First-principles data

When MoCl5 adsorbed on a full inhibitor layer of butanethiol (bound by BuSH → C4H9S* + ½ H2; 6.1 per nm²), less one molecule per cell, on pristine W(110) (1.48 nm² surface unit cell) is calculated with r2SCAN+rVV10 (remark: not checked against measurements; it binds more strongly between the inhibitors; the adsorbed precursor is ionized, so this holds only at about one per cell; the reference layer relaxed to a lower form), the molecular E$_{ads}$, negative for exothermic adsorption is -2.20 eV.
When the reaction [C4H9S]* + HfCpCl3 → Cl* + [C4H9S]Hf(C5H5)Cl2 (HfCpCl3 = trichloro(cyclopentadienyl)hafnium) at a full inhibitor layer of butanethiol (bound by BuSH + OH* → C4H9S* + H2O; 3.3 per nm²) on OH-terminated amorphous HfO$_2$ (6.7 OH nm⁻²) (cell footprint 1.19 nm², gas pressure set to 10 Pa) is calculated with transition-state theory on optB88-vdW//r2SCAN+rVV10 (remark: not checked against measurements; from a constrained structure, not a true saddle; one patch of a glass that a learned potential made; the constraint may raise the top; the products lie above the transition state; with estimated vibrations), the Arrhenius activation energy of the surface reaction starting from the adsorbed state at 250 °C is 1.15 eV, the log10 k$_{fwd}$ (k$_{fwd}$ in s⁻¹, adsorbed reactant) at 250 °C is 2.0 and the log10 of the reaction probability per surface collision at 250 °C is -2.8.
We ran r2SCAN+rVV10 on the reaction Ru(EtCp)(dmpd) → Ru(EtCp)* + dmpd* (Ru(EtCp)(dmpd) = (2,4-dimethylpentadienyl)(ethylcyclopentadienyl)ruthenium) on bare Co(0001) (0.84 nm² cell) (remark: this method missed its lab check on barriers; a lower, reacted state exists; crowded by its periodic images) and found that its reaction barrier from the adsorbed state is 0.57 eV.
When the reaction Co(C5H5)* + H2 → CoH(C5H5)* + H* (with that H on an atom that held the fragment) on amorphous Al$_2$O$_3$ at 7.2 OH·nm⁻² bearing the O-Co(C$_5$H$_5$)* species left when Cp2Co reacts with O-H* and gives off C5H6 (cell footprint 1.11 nm², gas pressure set to 10 Pa) is calculated with transition-state theory on HSE06-D3(BJ)//r2SCAN+rVV10 (remark: not checked against measurements; includes a rearrangement of the surface; one patch of a glass that a learned potential made; the precursor's own reaction is doubtful; the reference surface isn't in its lowest form; the slab has a lower form; with estimated vibrations), the log10 k$_{fwd}$ (k$_{fwd}$ in s⁻¹, adsorbed reactant) at 250 °C is 9.7.
We ran transition-state theory on rev-vdW-DF2//r2SCAN+rVV10 on imidazole adsorbed on pristine Ru(0001) (cell footprint 1.01 nm², gas pressure set to 10 Pa) (remark: this method missed its lab check on desorption) and found that its log10 of the equilibrium fractional coverage of the molecular (non-dissociated) precursor state at 250 °C, ignoring its reactions is 0.0.
We ran r2SCAN+rVV10 on the reaction [C5H4N]* + MoF6 → F* + [C5H4N]MoF5* at a full inhibitor layer of pyridine (bound by pyridine → C5H4N* + ½ H2; 4.6 per nm²) on bare Mo(110) (1.54 nm² cell) (remark: not checked against measurements; from a constrained structure, not a true saddle) and found that its energy of the transition state with respect to the separated reactants is -0.93 eV.
When the reaction O-[C3H9Si]* + Cu(dmap)2 → O-Cu(dmap)* + [C3H9Si]dmap (Cu(dmap)2 = bis(1-dimethylamino-2-propoxo)copper) at a full inhibitor layer of (dimethylamino)trimethylsilane (bound by SiMe3(NMe2) + H* → SiC3H9* + C2H7N; 2.8 per nm²), less one molecule per cell, on OH-terminated amorphous SiO$_2$ (4.1 OH nm⁻²) (cell footprint 1.45 nm², gas pressure set to 10 Pa) is calculated with transition-state theory on HSE06-D3(BJ)//r2SCAN+rVV10 (remark: not checked against measurements; an unconfirmed saddle; one patch of a glass that a learned potential made; the slab has a lower form; with estimated vibrations), the log10 of the site-normalised net rate (s⁻¹) at 150 °C, parallel reactions not considered is -17.1, the log10 of the site-normalised net rate (s⁻¹) at 250 °C, parallel reactions not considered is -14.5 and the log10 of the site-normalised net rate (s⁻¹) at 350 °C, parallel reactions not considered is -12.7.
We ran rev-vdW-DF2//r2SCAN+rVV10 on an inhibitor layer of benzoic acid (bound by PhCOOH → C7H5O2* + ½ H2) on bare TiN(100) surface (1.78 nm² surface unit cell) (remark: r2SCAN+rVV10 missed its lab check on layers' densities and losses; its electronic state is in doubt) and found that its θ$_{sat}$, until sites run out or further molecules gain over 1.8 eV less than the first is 5.6 molecules per nm².
We ran rev-vdW-DF2//r2SCAN+rVV10 on the reaction [C6H6N]* + Hf(MeCp)2Me(OMe) → Me* + [C6H6N]Hf(MeCp)2(OMe) (Hf(MeCp)2Me(OMe) = methoxo(methyl)bis(methylcyclopentadienyl)hafnium) at a full inhibitor layer of aniline (bound by aniline → C6H6N* + ½ H2; 5.4 per nm²), less one molecule per cell, on pristine Cu(111) (1.48 nm² surface unit cell) (remark: not checked against measurements; a surface atom is drawn up, over an unknown barrier; from a constrained structure, not a true saddle; the top may be a constrained point on the way into the layer) and found that its energy of the transition state with respect to the separated reactants is 1.75 eV.
When the reaction Ru(EtCp)2 → C14H17Ru* + H* (by C-H scission, on the surface's metal atoms; Ru(EtCp)2 = bis(ethylcyclopentadienyl)ruthenium) on bare cubic TaN(100), distorted (1.54 nm² cell) is calculated with r2SCAN+rVV10 (remark: a structure isn't fully relaxed; the ideal slab's distortion is peculiar to this cell), the d$_{TS}$(C–H) of the bond cleaved in the reaction is 1.22 Å and the lower bound on the imaginary frequency along the reaction coordinate at the transition state is 93 cm⁻¹.
We ran rev-vdW-DF2//r2SCAN+rVV10 on the reaction Si-H* + Ru(EtCp)2 → Si-Ru(EtCp)* + EtCpH (Ru(EtCp)2 = bis(ethylcyclopentadienyl)ruthenium) at a full inhibitor layer of butanethiol (bound by BuSH + NH2* → C4H9S* + NH3; 3.4 per nm²), less one molecule per cell, on silicon (100)-(2×1) surface in which every dimer carries one NH$_2$ group and one hydrogen atom (NH$_2$ always on the same side of the row) (1.18 nm² surface unit cell) (remark: not checked against measurements; a spectator ligand has slipped on or left its metal; an unconfirmed saddle; crowded by its periodic images) and found that its reaction barrier from the adsorbed state is 2.32 eV.
We ran optB88-vdW//r2SCAN+rVV10 on the reaction GeCl4 → GeCl3* + Cl* (opening one of the surface's Si-Ge bonds) on chlorine-passivated Si$_{0.5}$Ge$_{0.5}$(100)-(2×1) surface with a single Cl on every dimer atom (1.22 nm² surface unit cell) (remark: r2SCAN+rVV10 missed its lab check on barriers; a lower path may exist; one random arrangement of the alloy) and found that its reaction barrier from the adsorbed state is 2.51 eV and its energy of the transition state with respect to the separated reactants is 2.10 eV.